DFT results

Formula; Space group; Functional; Atomic volume [Å^3/atom]
monoclinic SrFeP2O7; P21/c; r²SCAN+U; 13
monoclinic Sn5SiO3; P21; r²SCAN; 25
monoclinic Ge7Se; P2/m; HSE06; 24
Y3GeS2; P3112; r²SCAN; 23
rhombohedral LiPdH2; R-3m; r²SCAN; 8
rhombohedral HgGe2Si20P6H6; R-3; r²SCAN; 22
rhombohedral Pd5BH4; R-3m; r²SCAN; 10
trigonal Lu2Cu6ScIn3O12; P-31m; r²SCAN+U; 14